Simulation summary

* GeLi2RaSeTe3 [Cm, No. 8]: hybrid DFT (HSE06) density 5.081 g/cm³, mean distance to the nearest neighbour 2.658 Å, lattice constant a 9.098 Å, lattice constant b 10.67 Å, lattice constant c 6.864 Å, β of the conventional cell 130.5 °